Calculated properties

* methylated amorphous SiO2 with 2.8 Si-CH3/nm² and 1.4 OH/nm² (model of SiOCH), reaction [C4H12NSi]* + Ru(tmm)(CO)3 → [C4H12NSi]Ru(tmm)(CO)2* + CO (Ru(tmm)(CO)3 = tricarbonyl(trimethylenemethane)ruthenium) at a full inhibitor layer of bis(dimethylamino)dimethylsilane (bound by SiMe2(NMe2)2 + H* → SiC4H12N* + C2H7N; 0.7 per nm²), slab cell with a surface area of 1.45 nm²: HSE06-D3(BJ)//r²SCAN+rVV10 (remark: not checked against measurements; an unconfirmed saddle; one patch of a glass that a learned potential made; the slab may have a lower form) energy of the transition state with respect to the separated reactants 1.42 eV, activation energy Ea referenced to the adsorbed state 2.09 eV